Task: estimate the HSE06+D3(BJ) result for hexachlorobenzene (C6Cl6).
Answer: conduction-band effective mass 0.73 m_e

Task: estimate the DFT (r2SCAN) result for SiCP2 [#4].
Answer: formation energy per atom 0.45 eV/atom

Task: estimate the DFT (PBEsol) result for Au8Ag2InGa intermetallic [#12] (Immm-type ordering).
Answer: mean atomic volume 17.1 Å3/atom

Task: estimate the DFT (r2SCAN) result for SnTe2 (tin ditelluride) [#205].
Answer: mean atomic volume 36.6 Å3/atom